Simulation summary

[r²SCAN+rVV10] F₈GaRbSn₂ [P-1, no. 2]: mean Bader basin volume V_Bader of Rb = 25.4 Å3, mean Bader basin volume V_Bader of Ga = 6.4 Å3, mean Bader basin volume V_Bader of Sn = 22.9 Å3, mean Bader basin volume V_Bader of F = 14.1 Å3
[DFT-r2SCAN] Mn2FeSnN [P4/mmm]: CIE 1976 lightness = 76, CIELAB red-green coordinate a* = 1, CIELAB yellow-blue coordinate b* = 3, C* value in CIELAB color space = 3